ωB97X-D3(BJ) gives gaseous HfH⁺ (singlet, cation of: hafnium monohydride) a hafnium–hydrogen distance of 1.771 Å.

ωB97X-D3(BJ) gives the gas-phase ligand exchange HfF4 + Si2H6 → HfHF3 + SiH3SiH2F a d(Hf–H) of the new bond in the first product of 1.85 Å, a Mayer bond index for the Hf-H bond formed in the first product of 0.97, a q_Hf (Hirshfeld, product 1) of 0.96 e, a new Si–F bond length in the second product of 1.61 Å, a Mayer bond order (MBO) of the newly formed Si–F bond in the second product of 1.06 and a reaction-site Si charge in product 2 (Hirshfeld partitioning) of 0.33 e.

ωB97X-D3(BJ) gives gaseous HfH(NMe2)2⁺ (singlet, cation of: bis(dimethylamido)hydridohafnium) a Hf–H interatomic distance (central atom to ligand) of 1.849 Å, a Hf–N interatomic distance (central atom to ligand) of 1.957 Å, an angle subtended at Hf by H and N of 114 deg and a N–Hf–N angle of 115 deg.

ωB97X-D3(BJ) predicts that gaseous HfH2 (name: hafnium dihydride) has a Hf–H interatomic distance (central atom to ligand) of 1.850 Å and a H–Hf–H angle of 127 deg.

ωB97X-D3(BJ) gives the gas-phase ligand exchange HfF4 + AlH3 → HfHF3 + AlH2F a d(Hf–H) of the new bond in the first product of 1.85 Å, a Mayer bond index for the Hf-H bond formed in the first product of 0.97, a q_Hf (Hirshfeld, product 1) of 0.96 e, a new Al–F bond length in the second product of 1.66 Å, a Mayer bond order (MBO) of the newly formed Al–F bond in the second product of 1.08 and a Hirshfeld charge of the aluminum atom in the second product of 0.61 e.

ωB97X-D3(BJ) predicts that the gas-phase reaction Hf(CH3)2Cp2 + SiH(OSiH3)3 → HfH(CH3)Cp2 + Si(CH3)(OSiH3)3 (second reactant: a molecular model of a hydride; surface modeled: silica) has a d(Hf–H) of the new bond in the first product of 1.86 Å, a Mayer bond index for the Hf-H bond formed in the first product of 0.96, a q_Hf (Hirshfeld, product 1) of 0.47 e, a new Si–C bond length in the second product of 1.84 Å, a Mayer bond order (MBO) of the newly formed Si–C bond in the second product of 1.22 and a reaction-site Si charge in product 2 (Hirshfeld partitioning) of 0.57 e.

ωB97X-D3(BJ) predicts that the gas-phase reaction Hf(N(CH3)2)3Cp + SiH(NH2)3 → HfH(N(CH3)2)2Cp + Si(NH2)3(N(CH3)2) (second reactant: a molecular model of a hydride on nitride; surface modeled: silicon nitride) has a d(Hf–H) of the new bond in the first product of 1.88 Å, a Mayer bond index for the Hf-H bond formed in the first product of 0.98, a q_Hf (Hirshfeld, product 1) of 0.54 e, a new Si–N bond length in the second product of 1.72 Å, a Mayer bond order (MBO) of the newly formed Si–N bond in the second product of 1.11 and a Hirshfeld charge of the silicon atom in the second product of 0.47 e.